First-principles data

Within PBEsol, tetragonal KCuH$_3$ in #140 (-2.4% axial strain in the [110] direction) is found to have a cell parameter a of 5.654 Å, a c-axis lattice parameter of 6.960 Å, a mass density of 3.158 g cm⁻³, a shortest K–neighbor distance in the first coordination shell of 2.658 Å, a longest center-to-vertex distance in the K coordination polyhedron of 2.827 Å and a mean transverse strain ε$_{trans}$ of 1.167 %. HfNb3O8 in Immm was studied in r2SCAN, where its cell parameter a equals 6.056 Å, its cell parameter along the b axis equals 6.815 Å, its c-axis lattice parameter equals 6.965 Å, its mass density equals 6.761 g cm⁻³, its average nearest-neighbor distance ⟨d$_{NN}$⟩ equals 2.022 Å and its shortest Nb–neighbor distance in the first coordination shell equals 1.958 Å. Al2PAs in Cc was studied in PBEsol, where its cell parameter a equals 13.65 Å, its cell parameter along the b axis equals 7.884 Å, its c-axis lattice parameter equals 6.825 Å, its mass density equals 3.066 g cm⁻³, its average nearest-neighbor distance ⟨d$_{NN}$⟩ equals 2.392 Å and its ∠(a, c) of the conventional cell equals 109.5 °. monoclinic YScAlN$_3$ in #13 was studied in PBEsol, where its cell parameter a equals 7.753 Å, its cell parameter along the b axis equals 6.338 Å, its c-axis lattice parameter equals 5.529 Å, its mass density equals 4.960 g cm⁻³, its average nearest-neighbor distance ⟨d$_{NN}$⟩ equals 2.170 Å and its ∠(a, c) of the conventional cell equals 90.45 °. Within PBE+U, orthorhombic Sr$_3$DyMn$_2$O$_8$ in #38 is found to have a cell parameter a of 5.508 Å, a cell parameter along the b axis of 5.495 Å and a c-axis lattice parameter of 12.27 Å. YV2CoH6 in Amm2 was studied in LDA, where its cell parameter a equals 4.408 Å, its cell parameter along the b axis equals 3.309 Å, its c-axis lattice parameter equals 10.42 Å, its mass density equals 5.588 g cm⁻³ and its average nearest-neighbor distance ⟨d$_{NN}$⟩ equals 1.709 Å. monoclinic AuIn$_4$ in #12 (-1% (100) biaxial strain) was studied in PBEsol, where its cell parameter a equals 6.232 Å, its cell parameter along the b axis equals 3.517 Å, its c-axis lattice parameter equals 10.96 Å, its mass density equals 9.234 g cm⁻³, its average nearest-neighbor distance ⟨d$_{NN}$⟩ equals 2.906 Å and its shortest Au–neighbor distance in the first coordination shell equals 2.790 Å. rhombohedral BiSb$_3$SeTe$_5$ in #160 (+1.5% axial strain in the [1$\bar{1}$00] direction) was studied in PBE+D3(BJ), where its cell parameter a equals 4.305 Å, its c-axis lattice parameter equals 58.84 Å, its mass density equals 6.877 g cm⁻³, its average nearest-neighbor distance ⟨d$_{NN}$⟩ equals 3.012 Å, its shortest Sb–neighbor distance in the first coordination shell equals 2.849 Å and its longest center-to-vertex distance in the Sb coordination polyhedron equals 3.179 Å. WMo in Ama2 (+1.2% uniaxial strain along [010]) was studied in r2SCAN, where its cell parameter a equals 5.027 Å, its cell parameter along the b axis equals 7.232 Å, its c-axis lattice parameter equals 7.100 Å, its mass density equals 14.40 g cm⁻³, its average nearest-neighbor distance ⟨d$_{NN}$⟩ equals 2.596 Å and its shortest W–neighbor distance in the first coordination shell equals 2.532 Å. Within PBE, cubic LiTaO$_3$ in #221 is found to have a cell parameter a of 3.960 Å, a mass density of 6.308 g cm⁻³ and an average nearest-neighbor distance ⟨d$_{NN}$⟩ of 2.144 Å. Measurements on LiTaO3 (R3c) find a density of 7.465 g/cm³ (congruent, 48.5% Li/(Li+Ta), bulk). Within rev-vdW-DF2, PtSbTe3 in R-3m is found to have a cell parameter a of 4.069 Å, a mass density of 8.480 g cm⁻³ and an average nearest-neighbor distance ⟨d$_{NN}$⟩ of 2.857 Å. ZnCdNb2O7 in Imma was studied in PBEsol, where its cell parameter a equals 7.169 Å, its cell parameter along the b axis equals 7.304 Å, its c-axis lattice parameter equals 10.29 Å, its mass density equals 5.865 g cm⁻³ and its average nearest-neighbor distance ⟨d$_{NN}$⟩ equals 2.015 Å. Within PBEsol, Ba2HfZrO6 in P4/mmm (at 6 GPa) is found to have a cell parameter a of 4.118 Å, a c-axis lattice parameter of 8.238 Å, a mass density of 7.610 g cm⁻³, an average nearest-neighbor distance ⟨d$_{NN}$⟩ of 2.225 Å, a shortest Hf–neighbor distance in the first coordination shell of 2.046 Å and a longest center-to-vertex distance in the Hf coordination polyhedron of 2.059 Å. Within r2SCAN, Hf2Nb2CN3 in Pm (+1.5% biaxial strain in the (001) plane) is found to have a cell parameter a of 5.592 Å, a cell parameter along the b axis of 3.215 Å, a c-axis lattice parameter of 5.515 Å, a mass density of 10.68 g cm⁻³, an average nearest-neighbor distance ⟨d$_{NN}$⟩ of 2.211 Å and a shortest N–neighbor distance in the first coordination shell of 2.213 Å. tetragonal SrAgOF in #129 (pressurized to 4 GPa) was studied in PBE, where its cell parameter a equals 3.773 Å, its c-axis lattice parameter equals 8.563 Å, its mass density equals 6.279 g cm⁻³, its average nearest-neighbor distance ⟨d$_{NN}$⟩ equals 2.467 Å, its shortest F–neighbor distance in the first coordination shell equals 2.420 Å and its longest center-to-vertex distance in the F coordination polyhedron equals 2.668 Å. tetragonal ZrCr$_4$P$_2$ in #136 was studied in PBE, where its cell parameter a equals 6.890 Å and its c-axis lattice parameter equals 3.814 Å.